Simulation summary

| Compound | Case | Functional | Remark | E_des of the etch product [eV] |
|---|---|---|---|---|
| HfF4(100) slab | reaction Hf(OiPr)3* + F* → Hf vacancy + HfF(OiPr)3(g) at a top Hf atom (originally bonded to 6 F), surface area of 1.52 nm² per cell | HSE06-D3(BJ)//r2SCAN+rVV10 | not checked against measurements; a state may be metastable | 3.67 |